[HSE] BaCuAuF6 (C2): min. optical phonon freq. at Γ (imag. as negative) = 52.76 cm-1
[N12] In2Ga2AsBi3 (Pmm2): formation energy from the elements = 0.05 eV atom⁻¹
[PET-MAD-S 1.6 (machine-learned potential)] TiSnTe4 (P2221) (remark: without LO-TO splitting): top zone-centre optical mode = 266 cm-1
[r²SCAN] TiVNi (I4mm), same cell size and shape as TiNbNi: density of states within about 0.2 eV of the Fermi energy = 0.867 states/eV per atom, mean carrier speed at the Fermi energy = 2.380 10⁵ m/s, unscreened plasma energy averaged over polarisation directions = 3.066 eV, ab-plane unscreened plasma frequency = 3.184 eV, Drude plasma energy ħω_p along the c axis = 2.815 eV, ρ_0λ averaged over transport directions = 14.88 10⁻¹⁶ Ω m²
[GGA-PBEsol] Ge5Si3 (Cm), +1% biaxial strain in the (010) plane: energy relative to the unstrained structure = 2.377 meV per atom, half-trace of the in-plane stress tensor (compression negative) = 1.739 GPa
[GGA-PBEsol] LaAu2Zn2 (I4/mmm), ε_[001] = +0.5%, uniaxial: density of states within about 0.2 eV of the Fermi energy = 0.579 states/eV per atom, energy relative to the unstrained structure = -0.004 meV per atom, uniaxial stress σ (positive in tension) = 0.147 GPa
[GGA-PBEsol] RbScC2O6 (R-3): static dielectric constant = 8.5
[GGA-PBEsol] BaSrZnSi (R3m): formation energy from the elements = -0.35 eV atom⁻¹
[GGA-PBEsol] Na2LiSb (P63/mmc): theoretical lowest direct band-gap energy E_dir = 0.703 eV
[HSE06+BSE] LT-zirconium(IV) molybdate, ε_[010] = +2%, uniaxial: binding energy E_bind of the lowest momentum-direct exciton = 1.365 eV, E_X (lowest bright state) = 3.676 eV, 589 nm refractive index with excitonic contributions included = 2.053
[evGW@r²SCAN] MgSiPAs (I212121): theoretical E_gap = 2.10 eV
[PET-MAD-S 1.6 (machine-learned potential)] In2PAs (R3m) (remark: without LO-TO splitting): top zone-centre optical mode = 321 cm-1